First-principles data

the aqueous reaction Si(NHSiH3)2(NH2)-NHSiH3 + OH⁻ (Si–N scission, SiN_x cluster model) (3 further explicit waters, etchant at 1 mol/L, associative path) was studied in LC-ωPBE-D3(BJ)/SMD//B3LYP-D4 (remark: this method missed its lab check; the change with temperature is unreliable; ωB97M-V's Si-N barriers are far below those from measured etch rates), where its log10 of the Eyring rate per bond in s⁻¹ (80 °C, 1 mol/L of etchant) equals 2.1.